Simulation summary

O diffusion in bulk hcp Ru was studied in RPBE (remark: the same calculation in r2SCAN missed its lab check), where its energy of substitutional O above the most favourable O configuration there equals 0.17 eV and its energy difference between interstitial O and the most stable state of O there equals 0.00 eV.
Within PBEsol on HSE06 geometries, a Ge substitutional on Al (Ge_Al) in corundum (aluminium oxide) (charge -2, spin 1/2, about C3 symmetry, nucleus: O with 3 Al at 1.80 to 1.88 Å and 1 Ge at 2.05 Å, 2.05 Å from the atom with the most spin, mean of 3 alike) (remark: this charge is never the stable one) is found to have an a_iso(¹⁷O) of 6.35 MHz, a ¹⁷O anisotropic HFCC A_aniso (A∥ = A_iso + 2A_aniso) of -3.34 MHz, an oxygen-17 quadrupole coupling constant (QCC) of -2.22 MHz and an integrated spin magnetization in the atom's Voronoi volume of 0.025 electrons.